Q: What does r2SCAN meta-GGA give for PdPt2As [Cmcm, No. 63]?
A: The E_form is -0.22 eV/atom.

Task: estimate the r2SCAN+rVV10 result for YThN2 [R-3m, No. 166].
Answer: E_form -1.89 eV/atom

Q: What does r2SCAN+rVV10 give for NaAlSnP2 [R3m, No. 160]?
A: The E_form is -0.49 eV/atom.

Task: estimate the DFT (PBEsol) result for Ir3Ge7 [Im-3m, No. 229].
Answer: elastic shear modulus 96 GPa and Young modulus 241 GPa

Q: What does DFT (PBEsol) give for the (0001) surface of CsY3Te4 [R-3m] (another cut)?
A: The surface energy is 0.50 J/m².

Q: What does r2SCAN+rVV10 give for a (0001)-oriented surface of HgSb2O6 [P-31m, No. 162]?
A: The surface energy is 0.74 J/m².

Q: What does r2SCAN meta-GGA give for the (107) surface of Cu2Cd3Ge4S12 [I-4] (remark: may be polar)?
A: The surface energy is 0.53 J/m².

Q: What does r2SCAN+rVV10 give for strontium nickelate [Pnma, No. 62]?
A: The K0 is 102 GPa.

Task: estimate the r2SCAN+D4 result for 4Hb-TaSe2 [P63/mmc].
Answer: E_form -0.94 eV/atom

Task: estimate the vdW-DF-cx result for ZrSiSb [P4/nmm].
Answer: magnetic moment 0.00 μ_B/atom

Q: What does HSE06 hybrid DFT give for CsYMgSe3 [Cmcm, No. 63]?
A: The calculated smallest direct gap is 3.39 eV and the calculated SOC-corrected band gap is 3.19 eV.

Q: What does r2SCAN+rVV10 give for HfNb3Se2 [C2/m, No. 12]?
A: The elastic shear modulus is 58 GPa and the Young modulus is 149 GPa.

Task: estimate the r2SCAN+U result for LaMn3Fe4O12 [Im-3, No. 204].
Answer: K0 204 GPa

Task: estimate the r2SCAN meta-GGA result for a (210)-oriented surface of TaNbSi [Pnma, No. 62].
Answer: Ead (intact CH4, r2SCAN) -0.17 eV

Q: What does r2SCAN meta-GGA give for ZrNiAs [Pnma, No. 62]?
A: The elastic shear modulus is 76 GPa and the Young modulus is 200 GPa.

Experiment gives Al2O3 (R-3c) a bulk modulus of 252 GPa (corundum).
Q: What does r2SCAN+U give for α-Al2O3 [R-3c]?
A: The K0 is 256 GPa.

Task: estimate the r2SCAN meta-GGA result for K3Ir6Ge5Si [Imm2, No. 44].
Answer: E_form -0.39 eV/atom

Task: estimate the r2SCAN meta-GGA result for BaRhAl4 [Pmma] (face: (0 0 1)).
Answer: E_surf of the energetically most favourable (001) termination 0.30 J/m² and Φ_(001) (most stable termination) 2.24 eV

Q: What does HSE06 hybrid DFT give for Ba2FeS4 [Pnma]?
A: The calculated energy band gap is 0.00 eV.

Task: estimate the r2SCAN+D4 result for GaTeI [Pnnm].
Answer: calculated energy band gap 1.88 eV

Q: What does r2SCAN meta-GGA give for a (100)-oriented surface of NdNiGe3 [I4mm, No. 107] (spin-unpolarized)?
A: The surface energy is 0.85 J/m².

Task: estimate the r2SCANh result for Na3Lu4YAg2O10 [R-3m, No. 166].
Answer: magnetic moment 0.00 μ_B/atom

Task: estimate the r2SCAN+U result for Sr3Ca2V3O13 [P21/m, No. 11].
Answer: D_calc 3.79 g/cm³ and E_hull (compound itself excluded from the hull) 29 meV atom⁻¹

Task: estimate the r2SCAN+DMFT at 600 K with a fixed double counting, paramagnetic result for Fe2Co3Al [P-3m1] (double counting: fixed, kelvin: 600).
Answer: calculated paramagnetic-phase band gap from dynamical mean-field theory 0.0 eV, largest long-time local moment (z component, paramagnetic DMFT) 2.49 μ_B and largest single-axis instantaneous local moment from dynamical mean-field theory 2.73 μ_B